Calculated properties

* Pd₃Rb₂Te₄ (No. 70): Slack's formula on r2SCAN's elastic constants phonon thermal conductivity at T = 300 K (Slack model) 0.3 W/(m K)
* KLaSe₂ (No. 166): Slack's formula on r2SCAN+rVV10's elastic constants phonon thermal conductivity at T = 300 K (Slack model) 6.6 W/(m K)